gas-phase ion-pair formation e⁻ + RuMeF3 → RuMeF2⁺ + F⁻ + e⁻ / PBE0-D3(BJ)//ωB97X-D3(BJ) (remark: not checked against measurements; a ground state's spin is unsure) / thermochemical onset at 0 K 9.53 eV
bare Ru(0001), reaction Ru(cymene)(chd) → C16H21Ru* + H* (by C-H scission; Ru(cymene)(chd) = (1,3-cyclohexadiene)(p-cymene)ruthenium) at a full inhibitor layer of butanethiol (bound by BuSH → C4H9S* + ½ H2; 5.7 per nm²), less one molecule per cell,, 1.57 nm² cell, gas at 10 Pa / transition-state theory on rev-vdW-DF2//r2SCAN+rVV10 (remark: not checked against measurements; an unconfirmed saddle; assumes that the H is carried off; with estimated vibrations) / log10 of the net turnover frequency in s⁻¹ at 150 °C, neglecting competing reactions -9.4 / log10 of the net turnover frequency in s⁻¹ at 250 °C, neglecting competing reactions -8.2 / log10 of the net turnover frequency in s⁻¹ at 350 °C, neglecting competing reactions -7.3
H-terminated AlN(0001), reaction NH2(g) + H* → NH3(g) (abstraction by a radical) at a surface Al atom, H on 3 of every 4 surface atoms, 1.00 nm² slab cell / r2SCAN+rVV10 (remark: not checked against measurements) / E_ads before reaction (negative = bound) -2.53 eV / reaction energy after desorption of the gaseous product, relative to the separated reactants -1.09 eV / ΔE_rxn from the separated reactants to the adsorbed products, prior to desorption -3.76 eV / energy required to desorb the gaseous product 2.67 eV
GaAs(110) (clean surface), C atom (in C2H6N; bonded to 3 H and N; one of 2 alike) of the adsorbed product of the step Hf(NMe2)4 → Hf(NMe2)3* + NMe2*, coverage 0.74 × 10¹⁴ cm⁻² / r2SCAN+rVV10 (remark: the product may have lower forms) / d_min(C–H) 1.09 Å / largest bond length d(C–H) 1.11 Å / C–N bond length 1.44 Å / vertical position with respect to the top non-H surface atom prior to adsorption 2.4 Å
monoclinic HfO2, Ag interstitial, net magnetization 1 μB (q = +2), 0 μB (q = +1) / r2SCAN (remark: such energies were too low in their lab check) / photon energy of vertical emission on electron capture at charge +2, if radiative 2.30 eV
SiO2(101) (α-cristobalite, 4.9 single silanols/nm²), band of the bend of OH bonded to Si (the 3rd highest in wavenumber of 3 such; 3 modes per cell) at the reacting site after the step O-H* + Si(nPr)(OMe)3 → O-Si(nPr)(OMe)2* + MeOH, in-plane cell area of 1.6 nm² / PBEsol (remark: not checked against measurements; the product may have lower forms; rough, from few k-points) / in-plane IR intensity per cell (x + y) 84 km/mol
low-density amorphous InGaZnO4 (5.53 g/cm³), O atom (neighbours Ga at 1.82 Å (which has 4 O), Ga at 1.84 Å (4 O), Zn at 1.97 Å (3 O); 2.66 Å from the defect) at an O vacancy (charge 0; the missing O was bonded to 2 Ga and 2 Zn; nearest metals Ga at 1.2 Å, Zn at 1.8 Å, Zn at 1.9 Å, Ga at 2.6 Å and Ga at 2.9 Å) / LAK ΔSCF on r2SCAN geometries (remark: not checked against measurements; a learned potential made the glass) / E_B(O 1s) − ⟨E_B(O 1s, defect-free film)⟩ 0.78 eV
an isolated pair of neutral Al and Ge atoms, lowest electronic state found, head-on collision, by centre-of-mass energy / scalar-relativistic Hartree-Fock (remark: not checked against measurements) / closest-approach distance at 1000 eV 0.4681 Å / closest-approach distance at 3000 eV 0.3109 Å
B-Nb2O5 (space group C2/c), P dopant on an O site, 4e Wyckoff site, 2 Nb neighbours, mean distance 1.93 Å / r2SCAN (remark: a lower state may be missing) / number of unpaired electrons in the +7 charge state 0.0 / number of unpaired electrons in the -1 charge state 0.0
gas-phase reaction InCl2(NEt2) → InCl2(NHEt) + C2H4 / transition-state theory on r2SCAN-D4//PBE0-D3(BJ) (remark: not checked against measurements; the program warned about an electronic state) / log10 k∞ (s⁻¹) at 200 °C -12.8 / log10 k∞ (s⁻¹) at 300 °C -8.1 / log10 k∞ (s⁻¹) at 400 °C -4.9
bare W(110), inhibitor layer of 2,2,6,6-tetramethyl-3,5-heptanedione (enol) (bound by Hthd → C11H19O2* + ½ H2), 1.48 nm² cell / r2SCAN+rVV10 (remark: this method missed its lab check on layers' densities and losses; this form may be reached only by further steps) / differential reaction energy per molecule between coverages of 0 and 0.7 nm⁻² -3.69 eV / differential reaction energy per molecule between coverages of 0.7 and 1.3 nm⁻² -3.73 eV / differential reaction energy per molecule between coverages of 1.3 and 2 nm⁻² -0.76 eV
Si-N bond breaking by F⁻(aq) in SiCN modeled as a Si(OH)3-NHSi(CH3)3 cluster, 3 additional explicit water molecules, 1 M etchant, associative mechanism / B3LYP-D4/C-PCM (remark: this method missed its lab check; ωB97M-V's Si-N barriers are far below those from measured etch rates) / ΔG(lower → upper point) at T = 25 °C using the barrier-determining pair from ωB97M-V 82.0 kJ/mol